r²SCAN+D3(BJ) gives TaS₂ (No. 166) (-2.4% uniaxial strain along [1-100], other dimensions held) a density of states within about 0.2 eV of the Fermi energy of 0.469 states/eV per atom, a mean Fermi speed of 5.591 10⁵ m/s, a strain energy of 6.382 meV/atom and a stress along the uniaxial loading direction (positive for tension) of -4.496 GPa.